With SCAN+rVV10, we obtain for IrSb2 [P21/c] (remark: doubtful: it includes the strain energy of another functional's geometry) a formation energy of -0.4 eV per atom. Calculations on orthorhombic Sn₄Al [Ccce, No. 68] with PBEsol yield a formation energy of 0.0 eV per atom.